Calculations on Pd2SrZr (P4/mmm, #123) ((001)-plane biaxial strain: -1%) with PET-OMAD-S (machine-learned potential) yield a ΔE vs. the undeformed cell of 2.039 meV per atom and an average in-plane stress (σ_xx + σ_yy)/2 (tensile > 0) of -1.531 GPa.

With r²SCAN, we obtain for Ba2CuO4Zn (P4/mmm, #123) a density of states N(E) averaged over approximately E_F ± 0.2 eV of 0.088 states/eV per atom.

Calculations on ordered Cd0.2Hg0.4Zn0.4O (R3m, #160) with HISS+SOC yield a calculated E_g^dir of 1.142 eV and a direction-averaged hole mass m_h (harmonic mean) of 0.677 m_0.

Calculations on ordered Sn0.25Ge0.375Si0.375 (Cmm2, #35) with HSE yield a bulk modulus K of 71 GPa.

With GGA-PBEsol, we obtain for CoGaPtZn (F-43m, #216) (remark: not the ground state) a net magnetic moment μ of 0.11 μB/atom.

With DFT-LDA, we obtain for Rb2K2BeP2 (R3m) a direction-averaged hole mass m_h (harmonic mean) of 1.789 m_0 and an E_mix (ref. Rb4BeP2 and K4BeP2, both R-3m) of 6.695 meV per atom.

Calculations on Cr4Mg (I4/m, #87) with MACE-MPA-0 (machine-learned potential) yield a bulk modulus K of 126 GPa.

With r²SCAN, we obtain for Al5As2Sb3 (I-4m2) a heat of formation of -0.37 eV atom⁻¹.

Calculations on CGe3Si3Sn (Pmm2, #25) with DFT-LDA yield a lowest ω_opt(Γ) (< 0 if imaginary) of 94.93 1/cm.

Calculations on AgGaO5S (C2/c, #15) (using the AgInSO5 cell parameters) with r2SCAN+D3(BJ)-ATM yield an average high-frequency dielectric constant of 3.338 and a static refractive index n(0) averaged over directions of 1.827.

Calculations on Ba2ZrGeO6 (Fm-3m) with DFT-LDA yield a mean atomic volume of 12.8 Å3/atom.

With GGA-PBEsol, we obtain for Sr2Y (I4/mmm, #139) a mean atomic volume of 42.5 Å3/atom.

With PET-OMAD-S (machine-learned potential), we obtain for Ga2InP2Sb (Imm2, #44) (-1.5% strain applied along the [010] axis) a lowest ω_opt(Γ) (< 0 if imaginary) of 50.39 1/cm.

Calculations on TiTaIr2 (Pm) with GGA-PBEsol yield a heat of formation of -0.69 eV atom⁻¹.

With r2SCAN+rVV10, we obtain for MoSi2Ta (Pmm2, #25) a heat of formation of -0.23 eV atom⁻¹.

With r²SCAN, we obtain for ordered Ba2.5Sr0.5BPO3 (P-6m2, #187) an average high-frequency dielectric constant of 4.608, a static refractive index n(0) averaged over directions of 2.147 and a double refraction (n_e − n_o) of -0.053.